Calculated properties

When RbOsBr6 (R-3m) is calculated with r2SCAN+rVV10 shifted to the HSE06 gap, the ordinary-ray index of refraction at a wavelength of 589 nm is 2.46 and the refractive index at 589 nm for light polarized along c is 2.76. We ran HSE06 hybrid DFT on C15H14BrNO4 (P1) and found that its calculated smallest direct gap is 5.62 eV and its calculated band gap with SOC is 5.61 eV.